DFT results

According to B3LYP-D4/C-PCM, the first intermediate in the aqueous cleavage of the Hf-O bond of Hf(OH)3-OSi(OH)3 (a cluster model of a silicate of Hf) by HF2⁻ (3 further explicit waters, etchant at 1 mol/L, a path on which the metal first binds the new group; at this point: with the bond whole and a new group other than water on the metal) has a Hf–O distance to the leaving group of 2.019 angstrom, a Hf-F bond length (entering group) of 2.022 angstrom and a ∠(new ligand–central atom–leaving group) of 164 °.
At the ωB97X-D3(BJ) level, the reactant complex of the gas-phase reaction Hf(CH3O)3Cp + SiH3OH → Hf(OSiH3)(CH3O)2Cp + CH3OH (singlet; second reactant: a molecular model of a lone silanol, in its smallest model; surface modeled: silica) shows a hafnium–oxygen distance for the bond that the reaction cleaves of 1.97 angstrom, a Mayer bond order of the Hf–O bond broken in the reaction of 1.02, a hydrogen–oxygen distance for the bond that the reaction cleaves of 0.96 angstrom, a Mayer bond order of the H–O bond broken in the reaction of 0.93, a Hf-O internuclear distance for the bond formed in going from reactants to products of 2.23 angstrom and a MBO(Hf–O) for the bond formed during the reaction of 0.38.
At the B3LYP-D4/C-PCM level, intermediate 2 of the Hf(OH)₃-OHf(OH)₃ + H₂PO₄⁻ reaction in water (Hf–O scission, cluster model of HfO₂) (3 further explicit waters, etchant at 1 mol/L, a path on which the metal first binds the new group; at this point: with the bond whole and a new group other than water on the metal) shows a Hf–O distance to the leaving group of 1.997 angstrom.
At the ωB97X-D3(BJ) level, the transition state of the gas-phase reaction HfCpCl3 + HOSiH2OSiH2OH → Hf(OSiH2OSiH2OH)CpCl2 + HCl (singlet path; path: proton relay through the neighboring OH; second reactant: a molecular model of a pair of neighbouring silanols; surface modeled: silica) shows a length of the forming Hf–O bond of 2.04 angstrom, a MBO(Hf···O) for the bond being formed of 0.73, a length of the forming H–Cl bond of 1.48 angstrom, a MBO(H···Cl) for the bond being formed of 0.62, a length of the forming H–O bond of 1.00 angstrom and a MBO(H···O) for the bond being formed of 0.85.
According to B3LYP-D4/C-PCM, the third intermediate in the aqueous cleavage of the Hf-O bond of Hf(OH)3-OZr(OH)3 (a cluster model of doped or mixed HfO2) by H2O2 (keeping its O-O bond) (3 further explicit waters, etchant at 1 mol/L, a path on which the metal first binds the new group; at this point: with the bond whole and a new group other than water on the metal) has a Hf–O distance to the leaving group of 2.175 angstrom.
According to ωB97X-D3(BJ), the transition state of the gas-phase reaction HfCp2Cl2 + HOSiH2OSiH2OH → Hf(OSiH2OSiH2OH)CpCl2 + CpH (singlet path, step 2 of 2; path: direct proton transfer from the second OH; second reactant: a molecular model of a pair of neighbouring silanols; surface modeled: silica) has a Hf-O internuclear distance for the bond formed in going from reactants to products of 2.21 angstrom, a MBO(Hf–O) for the bond formed during the reaction of 0.51, a H-C internuclear distance for the bond formed in going from reactants to products of 1.10 angstrom, a MBO(H–C) for the bond formed during the reaction of 0.91, a H-O internuclear distance for the bond formed in going from reactants to products of 1.21 angstrom and a MBO(H–O) for the bond formed during the reaction of 0.43.
At the ωB97X-D3(BJ) level, gaseous HfOI⁺ (singlet, cation of: iodooxohafnium) shows a Hf–O distance of 1.703 angstrom, a Hf–I distance of 2.592 angstrom and an angle between the Hf–I and Hf–O bonds of 108 °.
At the ωB97X-D3(BJ) level, the gas-phase reaction HfCpCl3 + Si(OH)(OSiH3)3 → Hf(OSi(OSiH3)3)CpCl2 + HCl (second reactant: a molecular model of a lone silanol; surface modeled: silica) shows a Hf–O internuclear separation for the new bond in the first-listed product of 1.94 angstrom, a Mayer bond index for the Hf-O bond formed in the first product of 0.99, a Hirshfeld partial charge on the Hf atom of the first product of 0.64 e, a length of the new hydrogen–chlorine bond in the second reaction product of 1.28 angstrom and a H–Cl Mayer bond order in the second product (new bond) of 0.99.
At the ωB97X-D3(BJ) level, the reactant complex of the gas-phase reaction Hf(CH3O)3Cp + HOSiH2OSiH2OH → Hf(OSiH2OSiH2OH)(CH3O)2Cp + CH3OH (singlet; path: direct proton transfer from the second OH; second reactant: a molecular model of a pair of neighbouring silanols; surface modeled: silica) shows a hafnium–oxygen distance for the bond that the reaction cleaves of 2.01 angstrom, a Mayer bond order of the Hf–O bond broken in the reaction of 0.86, a hydrogen–oxygen distance for the bond that the reaction cleaves of 0.98 angstrom, a Hf-O internuclear distance for the bond formed in going from reactants to products of 2.23 angstrom, a MBO(Hf–O) for the bond formed during the reaction of 0.39 and a H-O distance, shorter of the reaction's new bonds of 1.83 angstrom.
According to ωB97X-D3(BJ), the gas-phase reaction HfCpCl3 + SiH3OH → Hf(OSiH3)Cl3 + CpH (second reactant: a molecular model of a lone silanol, in its smallest model; surface modeled: silica) has a Hf–O internuclear separation for the new bond in the first-listed product of 1.90 angstrom, a Mayer bond index for the Hf-O bond formed in the first product of 1.11, a Hirshfeld partial charge on the Hf atom of the first product of 0.74 e, a length of the new hydrogen–carbon bond in the second reaction product of 1.11 angstrom and a H–C Mayer bond order in the second product (new bond) of 0.92.
According to ωB97X-D3(BJ), the transition state of the gas-phase reaction Hf(CH3O)3Cp + Si(OH)2(OSiH3)2 → Hf(OSi(OH)(OSiH3)2)(CH3O)2Cp + CH3OH (singlet path; second reactant: a molecular model of a geminal silanol; surface modeled: silica) has a breaking hafnium–oxygen bond distance of 2.14 angstrom, a Hf-O Mayer bond order (breaking bond) of 0.64, a breaking hydrogen–oxygen bond distance of 1.14 angstrom, a H-O Mayer bond order (breaking bond) of 0.51, a length of the forming Hf–O bond of 2.24 angstrom and a MBO(Hf···O) for the bond being formed of 0.49.
According to B3LYP-D4/C-PCM, the transition state in the aqueous cleavage of the Hf-O bond of Hf(OH)3-OY(OH)2(H2O) (a cluster model of doped or mixed HfO2) by acid hydrolysis with H3O⁺ (3 further explicit waters, etchant at 1 mol/L, hydrolysis; at this point: Hf-O breaks and H transfer) has a Hf–O distance to the leaving group of 3.074 angstrom and an imaginary-mode frequency νi (magnitude) of 94 cm-1.
At the B3LYP-D4/C-PCM level, the third transition state in the aqueous cleavage of the Hf-O bond of Hf(OH)3-OSi(OH)3 (a cluster model of a silicate of Hf) by H3PO4 (3 further explicit waters, etchant at 1 mol/L, a path on which the metal first binds the new group; at this point: Hf-O breaks) shows a Hf–O distance to the leaving group of 3.179 angstrom and an imaginary-mode frequency νi (magnitude) of 74 cm-1.
According to B3LYP-D4/C-PCM, the transition state in the aqueous cleavage of the Hf-O bond of Hf(OH)3-OAl(OH)2(H2O) (a cluster model of doped or mixed HfO2) by OH⁻ (3 further explicit waters, etchant at 1 mol/L, hydrolysis; at this point: Hf-O breaks) has a Hf–O distance to the leaving group of 3.091 angstrom and an imaginary-mode frequency νi (magnitude) of 113 cm-1.
At the ωB97X-D3(BJ) level, the transition state of the gas-phase reaction Hf(CH3O)(MeCp)2(CH3) + SiH3OH → Hf(OSiH3)(MeCp)2(CH3) + CH3OH (singlet path; second reactant: a molecular model of a lone silanol, in its smallest model; surface modeled: silica) shows a breaking hafnium–oxygen bond distance of 2.15 angstrom, a Hf-O Mayer bond order (breaking bond) of 0.64, a breaking hydrogen–oxygen bond distance of 1.14 angstrom, a H-O Mayer bond order (breaking bond) of 0.51, a length of the forming Hf–O bond of 2.40 angstrom and a MBO(Hf···O) for the bond being formed of 0.44.
At the B3LYP-D4/C-PCM level, the first intermediate in the aqueous cleavage of the Hf-O bond of Hf(OH)3-OSi(OH)3 (a cluster model of a silicate of Hf) by HF (3 further explicit waters, etchant at 1 mol/L, a path on which the metal first binds the new group; at this point: with the bond whole and a new group other than water on the metal) shows a Hf–O distance to the leaving group of 2.041 angstrom, a Hf-F bond length (entering group) of 2.015 angstrom and a ∠(new ligand–central atom–leaving group) of 165 °.
According to B3LYP-D4/C-PCM, the third transition state in the aqueous cleavage of the Hf-O bond of Hf(OH)3-OZr(OH)3 (a cluster model of doped or mixed HfO2) by HF with H3O⁺ (3 further explicit waters, etchant at 1 mol/L, its parts already together, a path on which the metal first binds the new group; at this point: Hf-O breaks) has a Hf–O distance to the leaving group of 3.223 angstrom and an imaginary-mode frequency νi (magnitude) of 78 cm-1.
According to ωB97X-D3(BJ), the gas-phase reaction HfCpCl3 + Si(OOH)(OSiH3)3 → Hf(OOSi(OSiH3)3)Cl3 + CpH (second reactant: a molecular model of a hydroperoxide; surface modeled: silica) (remark: the new group bends back onto the metal, which a surface may not allow) has a Hf–O internuclear separation for the new bond in the first-listed product of 2.04 angstrom, a Mayer bond index for the Hf-O bond formed in the first product of 0.79 and a Hirshfeld partial charge on the Hf atom of the first product of 0.63 e.
According to B3LYP-D4/C-PCM, the third intermediate in the aqueous cleavage of the Hf-O bond of HfF3-OSi(OH)3 (a cluster model of a silicate of Hf) by H3PO4 (3 further explicit waters, etchant at 1 mol/L, a path on which the metal first binds the new group; at this point: with the bond whole and a new group other than water on the metal) has a Hf–O distance to the leaving group of 2.280 angstrom.
According to ωB97X-D3(BJ), the gas-phase reaction Hf(CH3O)3Cp + SiF(OH)(OSiH3)2 → Hf(OSiF(OSiH3)2)(CH3O)3 + CpH (second reactant: a molecular model of a silanol beside a fluoride; surface modeled: silica) has a Hf–O internuclear separation for the new bond in the first-listed product of 1.99 angstrom, a Mayer bond index for the Hf-O bond formed in the first product of 0.88, a Hirshfeld partial charge on the Hf atom of the first product of 0.86 e, a length of the new hydrogen–carbon bond in the second reaction product of 1.11 angstrom and a H–C Mayer bond order in the second product (new bond) of 0.92.
At the B3LYP-D4/C-PCM level, the second transition state in the aqueous cleavage of the Hf-O bond of Hf(OH)2F-OHf(OH)3 (a cluster model of HfO2) by H2O2 (keeping its O-O bond) (3 further explicit waters, etchant at 1 mol/L, a path on which the metal first binds the new group; at this point: H transfer) shows a Hf–O distance to the leaving group of 2.163 angstrom and an imaginary-mode frequency νi (magnitude) of 543 cm-1.
At the B3LYP-D4/C-PCM level, the second intermediate in the aqueous cleavage of the Hf-O bond of Hf(OH)3-OHf(OH)3 (a cluster model of HfO2) by HF2⁻ (1 further explicit water, etchant at 1 mol/L, a path on which the metal first binds the new group; at this point: with the bond whole and a new group other than water on the metal) shows a Hf–O distance to the leaving group of 2.041 angstrom.
At the ωB97X-D3(BJ) level, the TS of the silylation Hf(CH₃O)₄(g) + SiH₄(g) → Hf(CH₃O)₃(SiH₃)(g) + CH₃OH(g) (along the singlet reaction coordinate) shows a breaking hafnium–oxygen bond distance of 2.15 angstrom, a Hf-O Mayer bond order (breaking bond) of 0.53, a breaking hydrogen–silicon bond distance of 1.94 angstrom, a H-Si Mayer bond order (breaking bond) of 0.40, a length of the forming Hf–Si bond of 2.98 angstrom and a MBO(Hf···Si) for the bond being formed of 0.39.
At the B3LYP-D4/C-PCM level, the first transition state in the aqueous cleavage of the Hf-O bond of Hf(OH)3-OHf(OH)3 (a cluster model of HfO2) by oxalic acid (3 further explicit waters, etchant at 1 mol/L, a path on which the metal first binds the new group; at this point: Hf-O forms) shows a Hf–O distance to the leaving group of 2.214 angstrom, an imaginary-mode frequency νi (magnitude) of 44 cm-1, a length of the forming Hf–O bond of 2.845 angstrom and an attack angle relative to the bond to the leaving group of 63 °.